Calculated properties

CuPd$_5$Se$_8$ (F$\bar{4}$3m, #216)
functional: r2SCAN
stiffness matrix element C$_{11}$: 113 GPa
stiffness matrix element C$_{12}$: 80.7 GPa
stiffness matrix element C$_{44}$: 24.3 GPa

Ba$_4$GaSn (P$\bar{1}$, #2)
functional: r2SCAN
stiffness matrix element C$_{24}$: 0.1 GPa
stiffness matrix element C$_{25}$: -0.1 GPa
stiffness matrix element C$_{26}$: -4.0 GPa
stiffness matrix element C$_{34}$: 3.8 GPa
stiffness matrix element C$_{35}$: -0.8 GPa
stiffness matrix element C$_{36}$: 3.3 GPa

chalcopyrite As$_2$MgSn
functional: r2SCAN+rVV10
stiffness matrix element C$_{11}$: 76.1 GPa
stiffness matrix element C$_{12}$: 43.7 GPa
stiffness matrix element C$_{13}$: 45.3 GPa
stiffness matrix element C$_{33}$: 73.9 GPa
stiffness matrix element C$_{44}$: 34.9 GPa
stiffness matrix element C$_{66}$: 31.6 GPa

MnS$_8$Ti$_4$ (C2/m, #12)
functional: r2SCAN
stiffness matrix element C$_{44}$: 59.0 GPa
stiffness matrix element C$_{55}$: 27.9 GPa
stiffness matrix element C$_{66}$: 29.2 GPa
stiffness matrix element C$_{15}$: 0.1 GPa
stiffness matrix element C$_{25}$: -5.4 GPa
stiffness matrix element C$_{35}$: 3.9 GPa